formula  case  theory  remark  isotropic ¹⁴N hyperfine coupling a [MHz]  axial ¹⁴N hyperfine coupling b (A∥ = a + 2b) [MHz]  quadrupole coupling eQVzz/h of ¹⁴N [MHz]  net spin on the atom (in its Voronoi cell) [electrons]
aluminum nitride (AlN)  Y$_{\mathrm{Al}}$-V$_{\mathrm{N}}$, charge -1, spin 1, about Cs symmetry, nucleus: N with 4 Al at 1.91 to 1.95 Å and 1 Y at 2.89 Å, 2.89 Å from the atom with the most spin  PBEsol on HSE06 geometries  the ground state is unsure  9.08  0.82  0.42  0.055